Computed values

Within WC, substitutional cadmium on the zinc site in Cu4Zn3 in #148 (on 1 of 12 sublattice sites) (remark: doubtful: it includes the strain energy of another functional's geometry) is found to have a substitutional energy of 0.62 eV.
Within DFT (LDA), Bi substituting for Te (next to 6 Sn) in Sn4Ge2S3Te3 in Pm (1 in 6) (remark: doubtful: it includes the strain energy of another functional's geometry) is found to have a substitutional energy of 0.91 eV.
Substitutional germanium on the aluminum site (site 2 of 3) in Ga5Al3Sb8 in #8 (on 1 of 6 sublattice sites) was studied in DFT-HSE06 (remark: doubtful: it includes the strain energy of another functional's geometry), where its substitutional energy equals 1.45 eV.
Substitutional silicon on the antimony site (site 3 of 3) in Ga4AlAs2Sb3 in #8 (on 1 of 9 sublattice sites) was studied in DFT-PBEsol, where its substitutional energy equals 0.69 eV.
Mg substituting for Si in chalcopyrite ZnSiP2 in I-42d (1 in 10) was studied in MS-PBEl (remark: doubtful: it includes the strain energy of another functional's geometry), where its substitutional energy equals 1.87 eV.
Substitutional phosphorus on the carbon site (site 1 of 4) in Si7C4Ge3 in #1 (on 1 of 8 sublattice sites) was studied in MACE-MPA-0 (machine-learned potential) (remark: doubtful: it relaxed to a cell whose proportions differ from the given one's by over 8%), where its substitutional energy equals 0.10 eV.
Within BEEF-vdW, Si substituting for Al (10-fold site) in NiAl2 in I4/mmm (1 in 20) (remark: doubtful: it includes the strain energy of another functional's geometry) is found to have a substitutional energy of 0.05 eV.
Substitutional nickel on the zinc site (next to 4 Ir and 4 Zn) in TaIrZn2 in #216 (on 1 of 16 sublattice sites) was studied in DFT-r2SCAN, where its substitutional energy equals 0.96 eV.
Within DFT-r2SCAN, substitutional antimony on the tin site (next to 2 Ge and 2 Sn) in Sn2Ge3 in #5 (on 1 of 12 sublattice sites) is found to have a substitutional energy of 0.56 eV.
Within PET-OMAD-S (machine-learned potential), substitutional zinc on the germanium site in Zr3PdAl3Ge2 in #157 (on 1 of 6 sublattice sites) is found to have a substitutional energy of 0.56 eV.
Within DFT-HSE06, As substituting for Te in Li2PdTeO6 in R3 (1 in 4) (remark: doubtful: it includes the strain energy of another functional's geometry) is found to have a substitutional energy of 1.20 eV.
Substitutional bismuth on the cobalt site in B20 CoSi in #198 (on 1 of 16 sublattice sites) was studied in optB86b-vdW (remark: doubtful: it includes the strain energy of another functional's geometry), where its substitutional energy equals 7.92 eV.
Within DFT-HSE06, substitutional barium on the calcium site in CaTl2O4 in #63 (on 1 of 6 sublattice sites) is found to have a substitutional energy of 0.88 eV.
Substitutional calcium on the barium site in Ba3Pt4Sn4 in #121 (on 1 of 9 sublattice sites) was studied in DFT-r2SCAN, where its substitutional energy equals 0.15 eV.
Within PET-OMat-S (machine-learned potential), substitutional bismuth on the arsenic site in Ca2Rh2As in #2 (on 1 of 6 sublattice sites) is found to have a substitutional energy of 1.07 eV.
Substitutional vanadium on the sulfur site in anhydrite III (CaSO4) in #181 (on 1 of 6 sublattice sites) was studied in DFT-HSE06, where its substitutional energy equals 0.19 eV.